{"formula": "Ge4NH4Br", "case": "freestanding sheet", "xc": "DFT (PBE)", "calculated smallest direct gap [eV]": 1.345}
{"formula": "Cu2InGaO4", "sg": "P-3m1", "case": "cell parameters taken from Cu2InAlO4", "xc": "PBE0", "calculated smallest direct gap [eV]": 4.001}